First-principles data

When Ag4CsK3O4 in Imm2 is calculated with HSE06 (remark: doubtful: it includes the strain energy of another functional's geometry), the mixing enthalpy with respect to I4/mmm CsAgO and I4/mmm KAgO is 18.12 meV atom⁻¹. We ran r²SCAN on a bismuth atom occupying a tin lattice site (site 2 of 3) in GeO8Sn3 in Pmmm (site fraction 1/6) and found that its length of lattice vector a is 3.178 Å, its unit cell dimension b is 6.664 Å, its unit-cell edge length c is 6.728 Å, its average bond length at the dopant site (6 nearest neighbors) is 2.163 Å and its atomic volume change ΔΩ/Ω_0 is 3.511 %. We ran PBEsol on the (11-20) surface of ScZnAlO4 in R3m (6.4 Å film) and found that its surface formation energy is 1.20 J/m^2. When CsKSe3 in Cm is calculated with PBEsol, the volume is 32.8 A^3/atom. When the (100) surface plane of yttrium nickel borocarbide (YNi2B2C) in I4/mmm (3.5-Å-thick slab) is calculated with PBEsol, the N(E) within ~0.2 eV of E_F is 0.552 states/eV per atom. When the (010) surface plane of AgInSn in Cm (6.4-Å-thick slab) is calculated with PBE, the average nearest-neighbor distance is 2.982 Å, the film thickness measured between the outermost atomic centers is 4.866 Å and the shortest interatomic contact is 2.827 Å. When CGe2Si2Sn in P3m1 is calculated with HSE06, the calculated energy gap between occupied and unoccupied states is 0.134 eV. We ran r²SCAN on a neutral silicon interstitial in FeB-type zirconium monosilicide (simulation box of 32 atoms) and found that its N(E) within ~0.4 eV of E_F is 0.324 states/eV per atom. When NiPdSi2 in P21/m is calculated with PBE, the N(E) within ~0.2 eV of E_F is 0.337 states/eV per atom. We ran PBEsol on indium antimonide (InSb) and found that its length of lattice vector a is 6.522 Å, its calculated density is 5.665 g cm⁻³, its average nearest-neighbor distance is 2.824 Å and its shortest interatomic contact is 2.824 Å. Measurements on it find a = 6.48 Å (300 K) and a density of 5.78 g/cm³ (300 K). When the (10-10) surface of Hf2CO in R-3m (5.6 Å film) is calculated with r²SCAN (remark: doubtful: it includes the strain energy of another functional's geometry), the surface formation energy is 2.61 J/m^2. We ran PBE on a neutral vacancy on the nitrogen sublattice (6-fold site) in Ba2F3N3Zr2 in P-4m2 (simulation box of 30 atoms) and found that its total magnetic moment per cell is 0.998 Bohr magnetons and its maximum atom-resolved spin moment is 0.257 Bohr magnetons. When the (0001) surface plane of trigonal tellurium in P3121 (9.9-Å-thick slab) is calculated with PBEsol+SOC, the WF is 4.62 eV. In experiments on Te (hexagonal, P3121), the work function is 4.95 eV. When the (10-10) surface plane of lonsdaleite (carbon) (4.4 Å film with H-terminated surfaces) is calculated with vdW-DF, the ionization energy is 4.04 eV. We ran PBEsol on Zr4WC5 in R-3m and found that its N(E) within ~0.4 eV of E_F is 0.246 states/eV per atom. When the (010) surface plane of AgCl3Li2 in Immm (13.1-Å-thick slab) is calculated with PBEsol, the electron affinity χ is 2.86 eV. When Ge4Si4Ti3Zr in C222 is calculated with PET-OMat-S (machine-learned potential), the bulk modulus is 119 GPa. We ran PBEsol+D3(BJ) on the (100) surface plane of Al4Ba in I4/mmm (9.0-Å-thick slab) (remark: doubtful: it includes the strain energy of another functional's geometry) and found that its surface formation energy is 1.21 J/m^2. We ran r²SCAN on a neutral vacancy on the hafnium sublattice (site 1 of 2) in Hf2O8TiV in P1 (simulation box of 36 atoms) (remark: doubtful) and found that its maximum atom-resolved spin moment is 0.714 Bohr magnetons. When AgAlCuNi in P4mm is calculated with PBEsol, the heat of formation is -0.19 eV per atom. When AlB2-type TaB2 in P6/mmm is calculated with WC, the N(E) within ~0.4 eV of E_F is 0.316 states/eV per atom. When the (100) surface plane of Cu2NbTi in P2/m (9.6-Å-thick slab) is calculated with LDA, the N(E) within ~0.2 eV of E_F is 1.081 states/eV per atom. We ran PET-OMat-S+D3(BJ) (machine-learned potential) on TaIrS4 in Pmn21 and found that its min. optical phonon freq. at Γ (imag. as negative) is 21.24 cm-1. We ran vdW-DF-cx on a neutral vacancy on the carbon sublattice (next to 3 Si) in C3Pt2Si3Sn2 in P3m1 (simulation box of 40 atoms) and found that its N(E) within ~0.4 eV of E_F is 0.309 states/eV per atom. We ran WC on a neutral arsenic antisite on the aluminum site in Al2As3Ga in C2/m (simulation box of 30 atoms) and found that its N(E) within ~0.4 eV of E_F is 0.414 states/eV per atom. When the (110) surface plane of L10-ordered GaMn (3.8-Å-thick slab) is calculated with r²SCAN (remark: doubtful: it includes the strain energy of another functional's geometry), the surface formation energy is 1.16 J/m^2. When IrO8Ru3 in P2/m is calculated with AM05 (remark: doubtful: it includes the strain energy of another functional's geometry), the heat of formation is -0.98 eV per atom. When the (100) surface plane of CuSi2Zr in P4/nmm (7.3-Å-thick slab) is calculated with AM05, the WF is 4.10 eV. When Fe substituting for Co (next to 8 Co, 3 Ge and 2 Si) in Co4SiGe in Pmc21 (12.5% Fe) is calculated with rSCAN, the N(E) within ~0.4 eV of E_F is 0.662 states/eV per atom, the spin polarization around the Fermi energy is -41.57 %, the total magnetic moment per cell is 7.362 Bohr magnetons and the maximum atom-resolved spin moment is 2.166 Bohr magnetons. We ran HSE06@PBE on stannous sulfate (SnSO4) in Pnma and found that its calculated smallest direct gap is 5.270 eV. When a neutral Te-on-Cd antisite in CdHgTe2 in P3m1 (36-atom cell) is calculated with PBEsol, the mean radial displacement of the defect's first coordination shell (positive outward) is 0.181 Å and the maximum atomic displacement in the host lattice is 0.301 Å. We ran rSCAN on a 2D sheet of HfSe4V in C2/m (1-layer-thick film) and found that its N(E) within ~0.2 eV of E_F is 0.288 states/eV per atom, its spin polarization around the Fermi energy is 66.64 % and its maximum atom-resolved spin moment is 1.389 Bohr magnetons.